Simulation summary

At the PBE level, MgCuPBr in P4/mmm shows a cell parameter a of 3.814 Å, a c-axis lattice parameter of 5.190 Å, a ρ of 4.372 g/cm3 and an average nearest-neighbor distance of 2.595 Å.